Calculated properties

Within DFT-HSE06, S on Si's site next to a vacancy of Si in diamond cubic Si (Fd-3m) (charge -1, spin 1/2, about Cs symmetry, nucleus: S with 3 Si at 2.31 Å, part of the defect, 3.76 Å from the atom with the most spin) (remark: sensitive to the k-mesh; rough, as it's sensitive to the k-mesh; the isotropic part lacks core polarization) is found to have a principal ³³S hyperfine value (smallest in size) of -0.69 MHz, a principal ³³S hyperfine value (middle in size) of -1.20 MHz and a principal ³³S hyperfine value (largest in size) of -1.50 MHz.